{"compound": "EuPtAlGe2", "space_group": "Imm2", "method": "MACE-MPA-0 (machine-learned potential)", "Voigt–Reuss–Hill shear modulus [GPa]": 38.67, "Young's modulus (Voigt–Reuss–Hill average) [GPa]": 100.5}
{"compound": "SnWO5", "space_group": "Cc", "system": "at 2 GPa", "method": "DFT-r2SCAN", "average volume per atom [Å³/atom]": 11.8}